1. WPt2 (Cmcm, no. 63): r2SCAN PDOS(E_F) of tungsten 5d orbitals per eV per atom of W 0.48, PDOS(E_F) of platinum 5d orbitals per eV per atom of Pt 0.25
2. PdPtAu6 (P4/mmm, no. 123): r2SCAN PDOS(E_F) of palladium 4d orbitals per eV per atom of Pd 0.25, PDOS(E_F) of platinum 5d orbitals per eV per atom of Pt 0.33, PDOS(E_F) of gold 5d orbitals per eV per atom of Au 0.15